First-principles data

Task: estimate the optB88-vdW//rev-vdW-DF2 result for the reaction N2H4* + O* → NH2NH* + OH* on Mo(110) precovered with 6.2 O per nm² (1.12 nm² cell) (remark: the same calculation in rev-vdW-DF2 missed its lab check on clean surfaces' barriers).
Answer: reaction barrier referenced to the separately adsorbed reactants 0.84 eV, reverse Ea relative to isolated adsorbed products 1.35 eV and difference in gas-referenced transition-state energy between the covered and clean surfaces (covered − clean) 0.55 eV

Q: What does r²SCAN+rVV10//rev-vdW-DF2 give for the surface reaction CH3C(C)CC(CH3)CHO(ads) + O(ads) → CH3C(C)CC(CH3)CO(ads) + OH(ads) on Ru(10-11) (remark: the same calculation in rev-vdW-DF2 missed its lab check; a lower path, on which other bonds change too, may exist)?
A: The reaction barrier referenced to the separately adsorbed reactants is 1.55 eV.

Task: estimate the rev-vdW-DF2 result for the reaction Rh(cod)(Cp)* + O* → Rh(cyclo[CH2CH2CHCHCH2CHCHCH])(Cp)* + OH* on Rh(211) (cod: 1,5-cyclooctadiene) (remark: this method missed its lab check).
Answer: reaction barrier referenced to the separately adsorbed reactants 1.24 eV